DFT results

Compound, Case, Theory, Remark, ΔEB(Zr 3d5/2) relative to the substrate line [eV]
OH-terminated m-ZrO2(-111) (4.5 bridging OH nm⁻²), "surface Zr atom (bonded to 6 O, and to N of the adsorbate; 1.3 Å below the adsorbate-free surface's top heavy atom) beside the adsorbed product of the step O-H* + O-Zr(C5H5)(NMe2)2* → (O)2Zr(C5H5)(NMe2)* + HNMe2 (earlier: ZrCp(NMe2)3 binds at O-H and loses NMe2 as HNMe2), at a coverage of 0.75/nm²", HSE06 ΔSCF on r2SCAN+rVV10 geometries, "its lab check passed, but had no case like this; the product may have lower forms; less sure for a transition metal in a compound", -0.03